[r²SCAN] La4Sc3InO12 (space group P-1) (remark: doubtful): directional harmonic mean hole mass ⟨1/mh*⟩⁻¹ = 1.341 m_0
[r²SCAN] Sr4Zr3O10 (space group I4/mmm), +1% uniaxial strain along [100]: directional harmonic mean hole mass ⟨1/mh*⟩⁻¹ = 1.409 m_0, E(ε) − E(0) = 1.152 meV per atom, uniaxial stress (+ tensile, − compressive) = 2.635 GPa